Calculated properties

Within r²SCAN, CsLi$_2$(OH)$_3$ [P2$_1$/m] is found to have an electronic permittivity of 2.55, an ionic permittivity of 5.37, a refractive index of 1.60, a birefringence of 0.009, a reflectance below the gap of 0.053 and an electronic polarisability of 8.31 Å³ per formula unit.
Na2SeO3 [P21/c] was studied in HSE, where its electronic permittivity equals 2.68, its refractive index equals 1.64, its birefringence equals 0.100, its reflectance below the gap equals 0.058 and its electronic polarisability equals 7.05 Å³ per formula unit.
In the lab, NdBO3 (Pnma) shows a refractive index of 1.903 (at 589 nm, greatest principal value). lambda-NdBO$_3$ was studied in HSE, where its electronic permittivity equals 3.40, its refractive index equals 1.84, its birefringence equals 0.093, its reflectance below the gap equals 0.088 and its electronic polarisability equals 6.23 Å³ per formula unit.
Within HSE, HgAs$_2$O$_6$ [P$\bar{3}$1m] is found to have an electronic permittivity of 3.99, a refractive index of 2.00, a birefringence of 0.071, a reflectance below the gap of 0.111 and an electronic polarisability of 12.3 Å³ per formula unit.
MgHg$_3$Te$_4$ [Pmn2$_1$] was studied in r2SCAN and r2SCAN+rVV10, where its electronic permittivity equals 9.78, its ionic permittivity equals 6.15, its refractive index equals 3.13, its birefringence equals 0.029, its reflectance below the gap equals 0.266 and its electronic polarisability equals 49.0 Å³ per formula unit.
LaSe$_2$ [P2$_1$/c] was studied in r2SCAN and r2SCAN+rVV10, where its electronic permittivity equals 11.2, its ionic permittivity equals 16.3, its refractive index equals 3.34, its birefringence equals 0.934, its reflectance below the gap equals 0.291 and its electronic polarisability equals 14.4 Å³ per formula unit.
SrZnF$_6$ [P$\bar{1}$] was studied in HSE, where its electronic permittivity equals 3.07, its refractive index equals 1.75, its birefringence equals 0.714, its reflectance below the gap equals 0.075 and its electronic polarisability equals 10.2 Å³ per formula unit.
BaSrPtO3 [C2/m] was studied in r²SCAN, where its electronic permittivity equals 5.44, its ionic permittivity equals 9.38, its refractive index equals 2.33, its birefringence equals 0.331, its reflectance below the gap equals 0.160 and its electronic polarisability equals 14.1 Å³ per formula unit.
PbTi$_2$O$_5$ [Pmmn] was studied in r²SCAN, where its electronic permittivity equals 4.84, its ionic permittivity equals 25.7, its refractive index equals 2.20, its birefringence equals 0.038, its reflectance below the gap equals 0.141 and its electronic polarisability equals 14.7 Å³ per formula unit.
ZnBe2S3 [Fdd2] was studied in HSE, where its electronic permittivity equals 5.01, its refractive index equals 2.24, its birefringence equals 0.012, its reflectance below the gap equals 0.146 and its electronic polarisability equals 13.1 Å³ per formula unit.
Sr$_3$Fe$_2$(SeO$_3$)$_6$ [R$\bar{3}$c] was studied in HSE, where its electronic permittivity equals 3.30, its refractive index equals 1.82, its birefringence equals 0.099, its reflectance below the gap equals 0.084 and its electronic polarisability equals 45.9 Å³ per formula unit.
Within r2SCAN and r2SCAN+rVV10, TeSe2 [C2/m] (remark: has imaginary modes) is found to have an electronic permittivity of 12.3, a refractive index of 3.51, a birefringence of 1.765, a reflectance below the gap of 0.309, an electronic polarisability of 18.2 Å³ per formula unit and a highest polar longitudinal frequency of 185 cm-1.